Calculated properties

1. clean C54-TiSi2(001), surface Ti atom (bonded to 7 Si, and to C of the adsorbate; 0.1 Å above the adsorbate-free surface's top heavy atom) beside intact adsorbed AlMe3, surface concentration Γ = 0.64 nm⁻²: r²SCAN ΔSCF on r²SCAN+rVV10 geometries (remark: its lab check passed, but had no case like this; the thin slab distorts; the surface is metastable, as it has a lower form; a bond of the surface opens) titanium 2p3/2 core-electron binding energy shift (ΔCEBE) from the same level in the substrate 0.74 eV, initial-state Ti 2p3/2 chemical shift referenced to the substrate signal 1.11 eV, final-state term of ΔE_B(Ti 2p3/2) relative to the substrate peak -0.37 eV
2. TiN(100) (clean surface), surface Ti atom (bonded to 5 N, and to Cl of the adsorbate; 0.1 Å below the adsorbate-free surface's top heavy atom; one of 3 alike) beside intact adsorbed BCl3, surface concentration Γ = 0.86 nm⁻²: PBEsol ΔSCF on r²SCAN+rVV10 geometries (remark: its lab check passed, but had no case like this) titanium 2p3/2 core-electron binding energy shift (ΔCEBE) from the same level in the substrate 0.03 eV